According to scalar-relativistic r2SCAN, the Cs + W system (two neutral atoms in free space) (spin-polarized (unrestricted), lowest state found) has a net number of unpaired electrons at 0.9 Å of 1, a net number of unpaired electrons at 1 Å of 1, a net number of unpaired electrons at 1.1 Å of 1, a net number of unpaired electrons at 1.2 Å of 3, a net number of unpaired electrons at 1.3 Å of 3 and a net number of unpaired electrons at 1.4 Å of 3. At the scalar-relativistic r2SCAN level, the F + Mo system (two neutral atoms in free space) (spin-polarized (unrestricted), lowest state found) shows a net number of unpaired electrons at 1.1 Å of 1, a net number of unpaired electrons at 1.2 Å of 1, a net number of unpaired electrons at 1.3 Å of 1, a net number of unpaired electrons at 1.4 Å of 5, a net number of unpaired electrons at 1.5 Å of 5 and a net number of unpaired electrons at 1.6 Å of 5. According to scalar-relativistic LDA, the C + Lu system (two neutral atoms in free space) (spin-polarized (unrestricted), lowest state found) (remark: unlike r2SCAN's) has a net number of unpaired electrons at 0.25 Å of 3. According to scalar-relativistic r2SCAN, the Nb + Hg system (two neutral atoms in free space) (spin-polarized (unrestricted), lowest state found) (remark: spin-contaminated, so the true ground state's may differ) has a net number of unpaired electrons at 0.4 Å of 1. At the scalar-relativistic MP2 level, the O + Sr system (two neutral atoms in free space) (spin-polarized (unrestricted), lowest state found) (remark: unlike r2SCAN's) shows a net number of unpaired electrons at 0.35 Å of 0.00 and a net number of unpaired electrons at 0.5 Å of 0.00. At the scalar-relativistic Hartree-Fock level, the Ne + Bi system (two neutral atoms in free space) (spin-polarized (unrestricted), lowest state found) (remark: unlike r2SCAN's) shows a net number of unpaired electrons at 0.25 Å of 3. At the scalar-relativistic CCSD(T) level, the Tc + Ir system (two neutral atoms in free space) (spin-polarized (unrestricted), lowest state found) (remark: unlike r2SCAN's) shows a net number of unpaired electrons at 0.35 Å of 2. According to scalar-relativistic r2SCAN, an isolated pair of neutral Sb and Ta atoms (lowest electronic state found, spin-unrestricted) has a net number of unpaired electrons at 0.4 Å of 4, a net number of unpaired electrons at 0.45 Å of 2, a net number of unpaired electrons at 0.6 Å of 0.00, a net number of unpaired electrons at 0.7 Å of 0.00, a net number of unpaired electrons at 0.8 Å of 0.00 and a net number of unpaired electrons at 0.9 Å of 0.00. At the scalar-relativistic Hartree-Fock level, the Si + Ga system (two neutral atoms in free space) (spin-polarized (unrestricted), lowest state found) (remark: unlike r2SCAN's) shows a net number of unpaired electrons at 1.8 Å of 3. According to scalar-relativistic CCSD(T), the H + Ca system (two neutral atoms in free space) (spin-polarized (unrestricted), lowest state found) (remark: unlike r2SCAN's) has a net number of unpaired electrons at 0.125 Å of 1. At the scalar-relativistic LDA level, an isolated pair of neutral Se and Sn atoms (lowest electronic state found, spin-unrestricted) (remark: unlike r2SCAN's) shows a net number of unpaired electrons at 0.3 Å of 0.00, a net number of unpaired electrons at 0.45 Å of 2 and a net number of unpaired electrons at 0.5 Å of 2. According to scalar-relativistic MP2, the Li + Cs system (two neutral atoms in free space) (spin-polarized (unrestricted), lowest state found) (remark: unlike r2SCAN's) has a net number of unpaired electrons at 1.6 Å of 0.00 and a net number of unpaired electrons at 1.8 Å of 0.00. According to scalar-relativistic r2SCAN, the Cr + Fe system (two neutral atoms in free space) (spin-polarized (unrestricted), lowest state found) has a net number of unpaired electrons at 0.2 Å of 2, a net number of unpaired electrons at 0.35 Å of 0.00, a net number of unpaired electrons at 0.4 Å of 0.00, a net number of unpaired electrons at 0.45 Å of 2, a net number of unpaired electrons at 0.5 Å of 2 and a net number of unpaired electrons at 0.6 Å of 2. At the scalar-relativistic r2SCAN level, the He + Na system (two neutral atoms in free space) (spin-polarized (unrestricted), lowest state found) shows a net number of unpaired electrons at 0.6 Å of 1, a net number of unpaired electrons at 0.7 Å of 1, a net number of unpaired electrons at 0.8 Å of 1, a net number of unpaired electrons at 0.9 Å of 1, a net number of unpaired electrons at 1 Å of 1 and a net number of unpaired electrons at 1.1 Å of 1. According to scalar-relativistic PBE0, the Se + Sr system (two neutral atoms in free space) (spin-polarized (unrestricted), lowest state found) (remark: unlike r2SCAN's) has a net number of unpaired electrons at 1.3 Å of 0.00. According to scalar-relativistic r2SCAN, the Ta + Tl system (two neutral atoms in free space) (spin-polarized (unrestricted), lowest state found) has a net number of unpaired electrons at 1.2 Å of 4, a net number of unpaired electrons at 1.3 Å of 4, a net number of unpaired electrons at 1.4 Å of 4, a net number of unpaired electrons at 1.5 Å of 4, a net number of unpaired electrons at 1.6 Å of 4 and a net number of unpaired electrons at 1.8 Å of 4. At the scalar-relativistic Hartree-Fock level, an isolated pair of neutral Ca and Ti atoms (lowest electronic state found, spin-unrestricted) (remark: unlike r2SCAN's) shows a net number of unpaired electrons at 0.9 Å of 2 and a net number of unpaired electrons at 2 Å of 2. At the scalar-relativistic r2SCAN level, the B + Kr system (two neutral atoms in free space) (spin-polarized (unrestricted), lowest state found) shows a net number of unpaired electrons at 0.4 Å of 3, a net number of unpaired electrons at 0.45 Å of 3, a net number of unpaired electrons at 0.5 Å of 3, a net number of unpaired electrons at 0.6 Å of 3, a net number of unpaired electrons at 0.7 Å of 3 and a net number of unpaired electrons at 0.8 Å of 1. According to scalar-relativistic r2SCAN, the Ir + Pt system (two neutral atoms in free space) (spin-polarized (unrestricted), lowest state found) has a net number of unpaired electrons at 1.8 Å of 3, a net number of unpaired electrons at 2 Å of 3 and a net number of unpaired electrons at 2.2 Å of 3. According to scalar-relativistic ωB97M-V, the Cl + Te system (two neutral atoms in free space) (spin-polarized (unrestricted), lowest state found) (remark: unlike r2SCAN's) has a net number of unpaired electrons at 0.3 Å of 1. At the scalar-relativistic r2SCAN level, an isolated pair of neutral Zn and Ga atoms (lowest electronic state found, spin-unrestricted) shows a net number of unpaired electrons at 1.2 Å of 3, a net number of unpaired electrons at 1.3 Å of 3, a net number of unpaired electrons at 1.4 Å of 3, a net number of unpaired electrons at 1.5 Å of 1, a net number of unpaired electrons at 1.6 Å of 1 and a net number of unpaired electrons at 1.8 Å of 1. At the scalar-relativistic r2SCAN level, an isolated pair of neutral Ag and Pt atoms (lowest electronic state found, spin-unrestricted) shows a net number of unpaired electrons at 0.4 Å of 3, a net number of unpaired electrons at 0.6 Å of 1, a net number of unpaired electrons at 0.7 Å of 1, a net number of unpaired electrons at 0.8 Å of 1, a net number of unpaired electrons at 0.9 Å of 1 and a net number of unpaired electrons at 1 Å of 1. At the scalar-relativistic r2SCAN level, a pair of neutral V atoms in vacuum (spin-polarized (unrestricted), lowest state found) shows a net number of unpaired electrons at 0.25 Å of 2, a net number of unpaired electrons at 0.3 Å of 2, a net number of unpaired electrons at 0.35 Å of 2, a net number of unpaired electrons at 0.4 Å of 2, a net number of unpaired electrons at 0.45 Å of 2 and a net number of unpaired electrons at 0.5 Å of 2. According to scalar-relativistic CCSD(T), the Ne + Zr system (two neutral atoms in free space) (spin-polarized (unrestricted), lowest state found) (remark: unlike r2SCAN's) has a net number of unpaired electrons at 2.2 Å of 2, a net number of unpaired electrons at 2.4 Å of 2, a net number of unpaired electrons at 2.6 Å of 2 and a net number of unpaired electrons at 2.8 Å of 2.